As2TeO6 (Cmce) / DFT (r2SCAN) / electron effective mass m*: 0.56 m0
YAlO3 perovskite, +1% biaxial strain in the (001) plane / DFT (r2SCAN) (remark: doubtful) / electron effective mass m*: 1.81 m0
CClN (R3m) / TASK (remark: doubtful) / electron effective mass m*: 2.08 m0
Mg2ZrPbO6 (R3), +2% biaxial strain in the (0001) plane / SCAN / electron effective mass m*: 0.56 m0
Hf4SnS9Se (P3m1), at 4 GPa / r²SCAN+D3(BJ) / electron effective mass m*: 0.53 m0
AgBC4N4 (P-43m), -1.6% uniaxial strain along [001] / DFT-PBEsol / electron effective mass m*: 2.78 m0
ordered CuI0.75Cl0.25 (P-43m), -0.5% biaxial strain in the (001) plane / GLLB-SC / electron effective mass m*: 0.21 m0
CsH (Pm-3m) / DFT (r2SCAN) / electron effective mass m*: 0.40 m0
CsCuSe (P6_3/mmc) / TASK / electron effective mass m*: 0.17 m0
monoclinic AgSbS2 (C2/c), +1.2% biaxial strain in the (100) plane / DFT (r2SCAN) / electron effective mass m*: 0.63 m0
C18H16N2O4 (P-1), -2% biaxial strain in the (100) plane / rVV10 (remark: doubtful) / electron effective mass m*: 1.94 m0
K4Ag3AuZr2S8 (C2) / hybrid DFT (HSE06) / electron effective mass m*: 0.39 m0
SnPSe (Pnna), -2% biaxial strain in the (001) plane / r²SCAN+rVV10 / electron effective mass m*: 0.65 m0
B3 BeSe, -2% biaxial strain in the (111) plane / TASK / electron effective mass m*: 0.33 m0
ScAsO4 (P2_1/c) / rSCAN / electron effective mass m*: 0.53 m0
C6H10INO2 (P-1), at 8 GPa / HSE06+D3(BJ) (remark: doubtful) / electron effective mass m*: 3.78 m0
CeOI2 (R3m) / MS0 (remark: doubtful) / electron effective mass m*: 7.46 m0
ordered GaSe0.75S0.25 (P6_3mc) / DFT (LDA) / electron effective mass m*: 0.13 m0
Li2TlAsS4 (I-42m), +1.5% biaxial strain in the (100) plane, other dimensions held / SCAN / electron effective mass m*: 0.87 m0
Pb5MgSe3Te3 (P3m1) / DFT (r2SCAN) / electron effective mass m*: 0.23 m0
KAuCl4 (P2_1/c), +2.4% uniaxial strain along [010], other dimensions held / DFT (r2SCAN) / electron effective mass m*: 0.99 m0
Bi7SbSe12 (Pm) / PBEsol+D3 / electron effective mass m*: 0.33 m0
NaClF (I4/mmm) / DFT-PBEsol / electron effective mass m*: 0.89 m0
C9H11ClN2O (P-1) / rVV10 (remark: doubtful) / electron effective mass m*: 5.06 m0